First-principles data

[r2SCAN] AlTcSi in P4/nmm: K_0 = 205 GPa
[Boltzmann equation in r²SCAN] HoOs3IrP12 in R-3, temperature: 300 (remark: without scattering by electrons): direction-averaged lattice contribution to the thermal conductivity at 300 K from Boltzmann transport theory at the r2SCAN level = 3.98 W/m-K, minimum principal component of κ_ph(300 K) from the BTE at the r²SCAN level = 3.96 W/m-K, ratio of maximum to minimum directional lattice thermal conductivity at 300 K from the Boltzmann transport equation with the r2SCAN functional = 1.01
[an independent-particle absorption spectrum (r²SCAN, shifted to HSE06's gap)] LaSb3Te7Se2 in R3m: zero-frequency birefringence at the independent-particle level = 0.589, polarization-dependent absorption edge shift = 0.02 eV, independent-particle refractive index in the long-wavelength limit = 5.08, IPA optical dielectric constant = 25.80, maximum theoretical power conversion efficiency (PCE) of a solar absorber layer 50 nm thick = 8.4 %, theoretical energy of the absorption threshold above the fundamental gap = 0.12 eV
[r2SCAN] Ru₄Ba₁₁KH₂₄O₃F in P4/m: heat of formation = -1.0 eV per atom
[r2SCAN] Sc2RuIr in Fm-3m: magnetic moment per atom = 0.0 μB/atom
[r2SCAN] WAl₂CN₂ in R3m: mass per unit volume = 7.28 g cm⁻³, energy above the lowest-energy combination of other phases = 456 meV/atom, cohesive energy of the solid = 6.08 eV per atom, Fermi-level density of states = 0.16 per eV per atom
[r2SCAN] Ag4CdP12 in P21/c: mass per unit volume = 4.60 g cm⁻³, energy above the lowest-energy combination of other phases = 8 meV/atom, cohesive energy of the solid = 3.20 eV per atom
[HSEsol] Ag₂SiTe₂Se in Cmc2₁: theoretical bandgap = 1.1 eV
[a calculation of effective masses (r²SCAN on HSE06's structure, without spin-orbit coupling)] HfTa2TeO10 in I-4m2: energy of the lowest opposite-spin conduction state above the conduction band minimum = 0.00 eV, energy separation to the next conduction band at the CBM = 1.91 eV, minimum VB1–VB2 splitting over states near the VBM = 0.38 eV, smallest principal effective mass of holes = 0.86 m_e, splitting between the spin-up and spin-down valence band maxima = 0.00 eV, separation ΔE between the top valence band and the next lower band at the hole band edge = 0.47 eV
[r2SCAN] W3Mo2Te6S4 in P1: heat of formation = -0.5 eV per atom
[r2SCAN] BeB₂O₄ in P-1: heat of formation = -2.7 eV per atom
[r²SCAN+rVV10] PbSe₃ (210) in P-42₁m (remark: perhaps lowered by a distortion): surface energy = 0.4 J/m2
[r2SCAN] Be₇O₆S in R3: cell volume per atom = 8 A^3/atom
[r²SCAN+rVV10] Ti3RuRh2SiP2 in Amm2: cell volume per atom = 14 A^3/atom
[r2SCAN] AlTlO₃ (10-10) in P6₃/mmc: surface energy = 0.7 J/m2
[linear response in r²SCAN] Ti₄SiC₃ in R-3m: total EPC strength = 0.25
[r²SCAN+U] Ta₄Cu₂O₁₁ in C2/c: rigidity modulus = 49 GPa, modulus of elasticity in tension = 134 GPa
[HSE06] Al₇Cs₂Sb₅ in P-4m2: heat of formation = -0.2 eV per atom
[Boltzmann equation in PET-OMat, on a structure that the potential relaxed and DFT didn't] NiCsO₂ in C2/m, temperature: 300 (remark: without scattering by spins): Tr(κ_L)/3 at 300 K (BTE, ML interatomic potential) = 2.77 W/m-K, largest eigenvalue of the κ_l tensor at 300 K (MLIP + BTE) = 6.96 W/m-K, min. principal κ_L (300 K, BTE, MLIP) = 0.60 W/m-K, max-to-min anisotropy ratio of the phonon thermal conductivity at 300 K from BTE calculations with a machine-learned force field = 11.62, isotropic average of κ_l at 300 K in the absence of isotopic disorder (MLFF-based Boltzmann transport calculation) = 3.01 W/m-K, κ_ph(300 K) along a from Boltzmann transport with a machine-learned force field = 0.77 W/m-K
[r2SCAN] Be₂La₂O₅ (11-1) in C2/c: ionisation energy = 5.0 eV
[PBEsol] Hg₃Sr₃Sb₄ in I-43d, temperature: 300: lattice thermal conductivity along the most conductive direction at 300 K from the Boltzmann transport equation with PBEsol = 0.69 W/m-K, orientation-averaged κ_ph at 300 K with all elements monoisotopic, from PBEsol Boltzmann transport = 0.69 W/m-K, four-phonon scattering fraction for heat-carrying phonons at 300 K (BTE, PBEsol) = 11.3 %, mean free path at which the normalised cumulative κ_ph reaches 0.5 at 300 K in PBEsol BTE calculations = 28.9 nm, κ_L along a at 300 K (PBEsol, phonon BTE) = 0.69 W/m-K, κ_ph,b (300 K, PBEsol BTE) = 0.69 W/m-K
[r2SCAN] ZnMg₂Li₃As₃ in I-4m2: cell volume per atom = 19 A^3/atom
[r²SCAN+rVV10] La4Mg2N4S in P-3m1: lowest plasma energy E_p over electric-field directions = 0.23 eV, second-highest principal plasma energy divided by the highest = 1, integrated solar absorptance A_sol of an optically flat surface = 58 %, luminous transmittance in daylight (200 nm film) = 22 %, −Re(ε)/Im(ε) at a wavelength of 555 nm = 0.00, reflectivity R(λ = 555 nm) = 10 %
[r2SCAN] Zn₂MgAs₂ in P-3m1, temperature: 300: κ_ph ∥ c (300 K, BTE, r2SCAN) = 1.84 W/m-K
[PBEsol] NiGe₂ in Fm-3m: cell volume per atom = 15 A^3/atom
[r²SCAN+U] Ti₃FeCu₃ErO₁₂ in R-3: heat of formation = -2.4 eV per atom
[Boltzmann equation in PET-MAD, on a structure that the potential relaxed and DFT didn't] BeZn₃Te₄ in P-43m, temperature: 300: Tr(κ_L)/3 at 300 K (BTE, ML interatomic potential) = 19.80 W/m-K, largest eigenvalue of the κ_l tensor at 300 K (MLIP + BTE) = 19.80 W/m-K, min. principal κ_L (300 K, BTE, MLIP) = 19.80 W/m-K, max-to-min anisotropy ratio of the phonon thermal conductivity at 300 K from BTE calculations with a machine-learned force field = 1.00, isotropic average of κ_l at 300 K in the absence of isotopic disorder (MLFF-based Boltzmann transport calculation) = 20.79 W/m-K, average fractional linewidth Γ/ω at T = 300 K from the phonon BTE with an ML potential = 0.69 %
[HSE06] Pt₂La₂O₇ in Fd-3m, wavelength: 193: HSE06 refractive index at 193 nm = 1.94, Δn at 193 nm (HSE06 bands) = 0.000
[r²SCAN, quasi-harmonic to first order] Al₃Ta₃C in Fd-3m: α_V/3 at 300 K (r2SCAN) = 7.1 ppm/K, linear thermal expansivity α averaged from 300 K to 1000 K using the r2SCAN meta-GGA = 8.0 ppm/K, Grüneisen γ (300 K, r²SCAN) = 1.76, α_V B_T (300 K, r²SCAN) = 4.26 MPa/K
[r2SCAN] InGa3As4 in Pmn21: heat of formation = -0.4 eV per atom
[r2SCAN] HgAsP (110) in Pna2₁: ionisation energy = 4.8 eV
[r2SCAN] BeCaSi in P6₃/mmc: mass per unit volume = 2.25 g cm⁻³, energy above the lowest-energy combination of other phases = 27 meV/atom, cohesive energy of the solid = 3.91 eV per atom, Fermi-level density of states = 0.21 per eV per atom